## single Rh atom adsorbed at an A-type, square-microfaceted step of Cu(111)
transition-state theory on PBEsol with r2SCAN+rVV10's prefactor results
remark: the same calculation in r2SCAN+rVV10 missed its lab check on barriers; the adatom is metastable, as it's lower once it enters or rearranges the surface; the prefactor is assumed, and may be tenfold off
rate per path of descending the step by exchange (25 °C): 4.7e+10 s⁻¹
rate per path of descending the step by exchange (100 °C): 1e+11 s⁻¹

## single Ru adatom at a triangular-microfacet step edge (B step) on the (111) face of Rh
transition-state theory on PBEsol results
remark: the same calculation in r2SCAN+rVV10 missed its lab check on barriers; the adatom is metastable, as it's lower once it enters or rearranges the surface; functionals disagree on its spin; the prefactor is assumed, and may be tenfold off; only a scale, as the barrier is under 3 kT
rate per path of descending the step by exchange (100 °C): 1.7e+11 s⁻¹
rate per path of descending the step by exchange (250 °C): 3.7e+11 s⁻¹
rate per path of descending the step by exchange (400 °C): 5.8e+11 s⁻¹

## single ruthenium adatom at the Bi-substituted A step (square microfacet) of Ru(0001), Bi in every third edge site
transition-state theory on r2SCAN+rVV10 with PBEsol's prefactor results
remark: this method missed its lab check on barriers; the adatom is metastable, as it's lower once it enters or rearranges the surface; functionals disagree on its spin; the slab's magnetism may be an artefact; the added element's arrangement is assumed; the prefactor is assumed, and may be tenfold off
rate per path of descending the step by exchange (25 °C): 280000 s⁻¹
rate per path of descending the step by exchange (100 °C): 7.4e+06 s⁻¹
rate per path of descending the step by exchange (250 °C): 3e+08 s⁻¹
rate per path of descending the step by exchange (400 °C): 2.4e+09 s⁻¹

## Mo adatom at a close-packed step on Mo(110) with In at alternate step-edge sites
transition-state theory on PBEsol with r2SCAN+rVV10's prefactor results
remark: the same calculation in r2SCAN+rVV10 missed its lab check on barriers; the adatom is metastable, as it's lower once it enters or rearranges the surface; the added element's arrangement is assumed; the prefactor is assumed, and may be tenfold off
rate per path of descending the step by exchange (25 °C): 42 s⁻¹
rate per path of descending the step by exchange (100 °C): 5800 s⁻¹
rate per path of descending the step by exchange (250 °C): 1.6e+06 s⁻¹
rate per path of descending the step by exchange (400 °C): 3.6e+07 s⁻¹

## isolated palladium adatom at an A step on Pd(111)
transition-state theory on PBEsol results
remark: the same calculation in r2SCAN+rVV10 missed its lab check on barriers; the prefactor is assumed, and may be tenfold off
rate per path of descending the step by exchange (25 °C): 25000 s⁻¹
rate per path of descending the step by exchange (100 °C): 950000 s⁻¹
rate per path of descending the step by exchange (250 °C): 6.1e+07 s⁻¹
rate per path of descending the step by exchange (400 °C): 6.1e+08 s⁻¹

## single Ir adatom at an A-type step on Ir(111) with Mg in every other edge site
transition-state theory on RPBE with r2SCAN+rVV10's prefactor results
remark: the same calculation in r2SCAN+rVV10 missed its lab check on barriers; the adatom is metastable, as it's lower once it enters or rearranges the surface; the added element's arrangement is assumed; the prefactor is assumed, and may be tenfold off
rate per path of descending the step by exchange (25 °C): 1.8e+08 s⁻¹
rate per path of descending the step by exchange (100 °C): 1.2e+09 s⁻¹
rate per path of descending the step by exchange (250 °C): 1.1e+10 s⁻¹
rate per path of descending the step by exchange (400 °C): 3.8e+10 s⁻¹

## a single Cu adatom at a B step (with a triangular microfacet) of Pt(111)
transition-state theory on PBEsol results
remark: the same calculation in r2SCAN+rVV10 missed its lab check on barriers; the prefactor is assumed, and may be tenfold off
rate per path of descending the step by exchange (25 °C): 0.0076 s⁻¹
rate per path of descending the step by exchange (100 °C): 6.3 s⁻¹
rate per path of descending the step by exchange (250 °C): 13000 s⁻¹
rate per path of descending the step by exchange (400 °C): 920000 s⁻¹

## single Ru atom adsorbed at an A-type, square-microfaceted step of Co(0001)
transition-state theory on r2SCAN+rVV10 with RPBE's prefactor results
remark: this method missed its lab check on barriers; the prefactor is assumed, and may be tenfold off
rate per path of descending the step by exchange (25 °C): 1.6e+09 s⁻¹
rate per path of descending the step by exchange (100 °C): 6.5e+09 s⁻¹
rate per path of descending the step by exchange (250 °C): 3.3e+10 s⁻¹
rate per path of descending the step by exchange (400 °C): 8.3e+10 s⁻¹